Computed values

According to MACE-MPA-0 (machine-learned potential), Ge₂SnSiO₈ (P1̄, #2) has a K_0 of 213 GPa.
According to HSE06, the (010) surface plane of La₆PtSe₅ (C2/m, #12) (19.1 Å film) (remark: doubtful: this k-mesh is coarse for a metal) has an electron work function of 2.48 eV.
According to PBEsol, Ba₃Au (Cmcm, #63) (remark: without LO-TO splitting) has an ω_max(Γ) of 88 cm⁻¹.
Measurements on Sn (A5, I41/amd) find a work function of 4.31 eV (photoelectric). At the MS0 level, the (0001) surface of hcp Sn (P63/mmc) (5.3 Å film) shows an electron work function of 4.13 eV.
According to r2SCAN, V_Ga (q = 0) in Hf₂In₄Ga (P4/mbm, #127) (28-atom cell) has a density of states within about 0.4 eV of the Fermi energy of 0.548 states/eV per atom.
According to r2SCAN+SOC, the (100) surface plane of LaSnSe (P4/nmm, #129) (4.2 Å film) (remark: doubtful) has a density of states within about 0.2 eV of the Fermi energy of 0.166 states/eV per atom.
At the SevenNet-l3i5 (machine-learned potential) level, Eu₄NiPtCu₂Al₈ (Cm, #8) shows a polycrystalline shear wave velocity of 2.002 km/s and a θ_D^el of 244.7 K.
At the r2SCAN+D3(BJ) level, Pd substituting for Ta (site 1 of 3) in TaSe2 (P-6m2) (1 in 16) (remark: doubtful: the cells may differ in a second way, such as a distortion that only some of them made, so their differences needn't come from the stated change) shows an energy of substitution of 1.84 eV.